a-InGaZnO<sub>4</sub>, O atom (bonded to 1 In and 2 Ga at 1.86 to 2.21 Å), pristine, quenched model 8 by r2SCAN with semicore states (remark: such values missed their lab check; a learned potential made the glass) -> ¹⁷O quadrupolar coupling constant C_Q -3.55 MHz